Crystal	Symmetry	System	Method	Remark	Work function [eV]
(100) V7Ge surface	I4/mmm, No. 139	6.3 Å film	vdW-DF2	-	4.81
(010) PtNi2B surface	Cmcm, No. 63	8.3 Å film	DFT (PBEsol)	-	5.33
(10-10) Hf2Fe3Sn surface	P6_3/mmc, No. 194	8.8 Å film	DFT (PBEsol)	-	4.04
Co3Pd	-	(0001)-cut slab, about 8 Å thick	PBEsol+SOC	-	5.09
IrCuZnGa	I-4m2	(100) surface, 7.6 Å film	HSE12	doubtful	4.41
(110) MgV2Ir3 surface	P4/mmm, No. 123	9.9 Å film	r2SCAN+SOC	-	4.71
AlB2	-	(10-11)-cut slab, about 10 Å thick, with Ti for the outermost Al	HSE06 hybrid DFT	-	4.33
V2Se	P4/nmm, No. 129	isolated sheet, 1 layer	HSE06+D3(BJ)	-	4.03
(11-20) CoPtNi3 surface	R3m, No. 160	7.7 Å film	DFT (PBEsol)	-	4.81
(110) ZrRuNiIn surface	F-43m, No. 216	6.7 Å film	r2SCAN meta-GGA	-	4.24
(110) Nb5Se4 surface	I4/m, No. 87	13.9 Å film	r2SCAN+SOC	-	3.74
LaPt2B2C	I4/mmm	(100) surface, 9.6 Å film	DFT-LDA	-	4.46